(2×1) oxygen-covered W(110) surface at half-monolayer coverage in threefold sites, reaction N2H4 → NHNH2* + H* (dissociative adsorption), slab model with a 1.13 nm² lateral cell by r2SCAN+rVV10 (remark: not checked against measurements) → energy of adsorption before reaction, with negative values for bound states -1.68 eV, E$_{rxn}$ (product vs. separated reactants) -1.43 eV, energy change from the separated reactants to the product, at the best site located -2.90 eV